1. interstitial Cu in a-SiCN:H with 21 at.% H, q = 0 e, averaged over the simulation cells: r2SCAN+rVV10 on r2SCAN geometries (remark: not checked against measurements; the glass is a bond-switching model; charge or spin leaves the guest in some cells; the guest binds to a flaw of the glass in some cells; may be too low, as a lower state was found) E_m for migration 10 Å away from the lowest-energy site 1.75 eV
2. SbO(OH)⁻ formation through loss of neutral OH in DEA to gaseous SbO(OH)₂: ωB97M-V//ωB97X-D3(BJ) (remark: not checked against measurements) thermochemical threshold at 0 K 0.59 eV
3. adsorbed NH₃ on Ru(0001): rev-vdW-DF2 (remark: this method missed its lab check on binding energies) ΔG of adsorption at 200 °C and a pressure of 10 Pa, harmonic adsorbate model -0.06 eV, ΔG of adsorption at 300 °C and a pressure of 10 Pa, harmonic adsorbate model 0.16 eV, ΔG of adsorption at 400 °C and a pressure of 10 Pa, harmonic adsorbate model 0.37 eV
4. bare W(100) slab, one impact of a neutral 15 eV He atom, incident along the normal, on a line that passes 1.87 Å from W at the top and 0.60 Å from W 1.5 Å below the top, slab at 0 K, at the moment of the greatest force on the projectile: r2SCAN+rVV10 on r2SCAN geometries (remark: not checked against measurements; one trajectory, not a mean) E_pot relative to the resting slab plus the isolated projectile 11.34 eV
5. cubic InAs in No. 216, Si_In defect, charge state +1, free-carrier scattering neglected: PBEsol (partly with r2SCAN force constants) + T-matrix and Boltzmann transport (remark: the same calculation in r2SCAN missed its lab check on dopants that give free carriers; the defect's scattering is probably a little low; the host's gap nearly or wholly closes in this functional) defect concentration for a 10% reduction in lattice thermal conductivity at room temperature 2.1e+19 per cm³, defect concentration for a 50% reduction in lattice thermal conductivity at room temperature 3.8e+20 per cm³
6. HfO₂ in No. 14, baddeleyite-type, a < b < c setting, β = 100°, [001] compression with zero transverse and shear stresses: RPBE compressive load per unit instantaneous area at 12% axial shortening 21.7 GPa, compressive load per unit instantaneous area at 14% axial shortening 24.1 GPa, compressive load per unit instantaneous area at 16% axial shortening 25.6 GPa, compressive load per unit instantaneous area at 18% axial shortening 31.8 GPa, compressive load per unit instantaneous area at 19% axial shortening 36.6 GPa
7. gaseous ScCl3(SMe2)⁻, doublet, anion of: trichloro(dimethyl sulfide)scandium: ωB97X-D3(BJ) highest Cl Hirshfeld spin population 0.03, Hirshfeld spin population on the dimethyl sulfide ligand 0.10
8. β-Si₃N₄, Pt_Si defect, charge +1, spin 1/2, about Cs symmetry, nucleus: Si with 4 N at 1.71 to 1.74 Å, 3.15 Å from the atom with the most spin: HSE06 (remark: the isotropic part lacks core polarization) smallest-magnitude principal value of the ²⁹Si hyperfine tensor -4.34 MHz, ²⁹Si principal hyperfine coupling constant (intermediate in magnitude) -4.44 MHz, largest-magnitude principal value of the ²⁹Si hyperfine tensor -9.19 MHz
9. Cl* + H₂O* → OH* + HCl* on Al-terminated θ-CuAl₂(001): harmonic transition-state theory on r2SCAN+rVV10//rev-vdW-DF2 (remark: the same calculation in rev-vdW-DF2 missed its lab check on barriers; a lower minimum lies just before the saddle) log10 of the forward reaction rate per site in s⁻¹ at unit coverages and 200 °C 8.3, log10 of the forward reaction rate per site in s⁻¹ at unit coverages and 300 °C 8.9, log10 of the forward reaction rate per site in s⁻¹ at unit coverages and 400 °C 9.3
10. zinc-blende GaAs in F-43m, F on As's site, charge +1, spin 1/2, about Cs symmetry, nucleus: As with 4 Ga at 2.45 Å, 6.19 Å from the atom with the most spin, mean of 2 alike: DD-PBE0 on HSE06 geometries (remark: this charge is never the stable one) spin density integrated over the atom's Voronoi cell 0.017 electrons
11. the aqueous cleavage of the Al-N bond of [Al(OH)3-NH2]⁻ (a cluster model of AlN in an alkali) by acid hydrolysis with H3O⁺, 3 further explicit waters, etchant at 1 mol/L, hydrolysis: r2SCAN-D4/SMD//B3LYP-D4 (remark: this method missed its lab check; the change with temperature is unreliable; the metal has fewer neighbors than in many solids, so may react far more easily than its film; the metal may hold too few waters; ωB97M-V's barriers on metals are below measured ones) log10 of the pseudo-first-order Eyring rate constant per bond in s⁻¹ at 80 °C and 1 mol/L etchant 8.6, log10 of the pseudo-first-order Eyring rate constant per bond in s⁻¹ at 160 °C and 1 mol/L etchant 9.7
12. (1̄11) face of bare monoclinic ZrO₂, ordered monolayer of the thiol C4H10S (R-SH → RS* + H*, R = butyl, H* on a surface anion), coverage 4.51 molecules nm⁻², 2 per surface cell: rev-vdW-DF2 (remark: this kind of calculation missed its lab check; such changes were mostly too negative; protons moved, so the layer isn't quite the equation's product) work function change upon coating (vacuum level shift, no band bending) -0.79 eV